AlB2AsPSb (Cm); DFT (LDA) (remark: doubtful: it includes the strain energy of another functional's geometry); ΔE_mix vs. P3m1 AlB2P2Sb and P3m1 AlB2As2Sb: 0.074 meV/atom
CaKBr3 (R-3); PET-OMat-S (machine-learned potential); heat of formation: -2.1 eV per atom
AlNi (Imma); DFT-PBEsol; theoretical bandgap energy: 0.0 eV [experimental value: AlNi (CsCl structure, Pm-3m): band gap 0 eV (metallic, no gap)]
Mo3SSe4Te (Cm), -3.6% biaxial strain parallel to (100), zero out-of-plane strain; rVV10 (remark: doubtful: two programs disagree under rVV10); strain energy: 29.20 meV/atom
TlPS2Se2 (P1); DFT-PBEsol; mean atomic volume: 26 A^3/atom
WTiS2Se2 (R3m), on the lattice of WSnS2Se2; SCAN+rVV10; electronic DOS in a window of about ±0.2 eV centered on the Fermi energy: 0.390 states/eV per atom
Mn2Fe7 (P-31m); DFT-r2SCAN (remark: not the ground state; doubtful: the cells may be in different spin or electronic states, so their differences needn't come from the stated change; without LO-TO splitting); top zone-centre optical mode: 291 cm^-1
CaTlNaS2 (C2/m); PET-OMAD-S+D3(BJ) (machine-learned potential); mean atomic volume: 24 A^3/atom